monoclinic HfO2, Si–Nb defect pair (Si_Hf–Nb_Hf), charge state +1 / r²SCAN (remark: such values missed their lab check) / initial-state O 1s BE shift vs. pristine bulk (one atom, 2.8 Å from defect center): 0.30 eV / initial-state O 1s BE shift vs. pristine bulk (one atom, 3.1 Å from defect center): 0.48 eV / initial-state O 1s BE shift vs. pristine bulk (one atom, 3.3 Å from defect center): -0.34 eV / initial-state O 1s BE shift vs. pristine bulk (one atom, 3.5 Å from defect center): 0.74 eV / initial-state O 1s BE shift vs. pristine bulk (one atom, 3.6 Å from defect center): 0.10 eV / initial-state O 1s BE shift vs. pristine bulk (one atom, 3.8 Å from defect center): 0.52 eV
beta-Ga2O3 (C2/m), S–Li defect pair (S_O–Li_Ga), -2 charge state, on the oxygen site coordinated by 3 Ga at 1.84 to 1.94 Å and the gallium site coordinated by 4 O at 1.84 to 1.87 Å / r²SCAN (remark: such values missed their lab check) / oxygen 1s initial-state chemical shift in binding energy, referenced to the perfect lattice and averaged over the 2 atoms in the lower-valued of 2 distinct sets lying 2.3 Å from the centre of the defect: -2.04 eV / initial-state O 1s core-level binding energy shift relative to the pristine crystal for an atom 2.3 Å from the defect center (higher value of 2 inequivalent site types at that distance): -1.66 eV / initial-state O 1s core-level shift (CLS) in binding energy vs. pristine bulk, mean over 2 atoms 3.1 Å from the defect centre: -0.81 eV / oxygen 1s initial-state chemical shift in binding energy, referenced to the perfect lattice and averaged over the 2 atoms in the lower-valued of 2 distinct sets lying 3.9 Å from the centre of the defect: -0.72 eV / initial-state O 1s core-level binding energy shift relative to the pristine crystal for an atom 3.9 Å from the defect center (higher value of 2 inequivalent site types at that distance): -0.66 eV
ordered Hf0.5Zr0.5O2 (Pc), Ta–N defect pair (Ta_Hf–N_O), +2 charge state, polar o-phase, Hf and Zr ordered on alternate (001) planes, O site with O–Hf = 2.04–2.13 Å (×2) and O–Zr = 2.17 Å (×1) / r²SCAN (remark: such values missed their lab check) / initial-state O 1s BE shift vs. pristine bulk (one atom, 3.1 Å from defect center): 0.19 eV / initial-state O 1s core-level shift (CLS) in binding energy vs. pristine bulk, mean over 2 atoms 3.4 Å from the defect centre: 0.27 eV / initial-state O 1s BE shift vs. pristine bulk (one atom, 3.5 Å from defect center): 0.24 eV / initial-state O 1s BE shift vs. pristine bulk (one atom, 3.6 Å from defect center): 0.41 eV / initial-state O 1s BE shift vs. pristine bulk (one atom, 3.7 Å from defect center): 0.42 eV / initial-state O 1s BE shift vs. pristine bulk (one atom, 4.2 Å from defect center): 0.45 eV
m-ZrO2, Si–Ge defect pair (Si_Zr–Ge_Zr), charge state 0 / r²SCAN (remark: such values missed their lab check) / initial-state O 1s BE shift vs. pristine bulk (one atom, 4.5 Å from defect center): -0.53 eV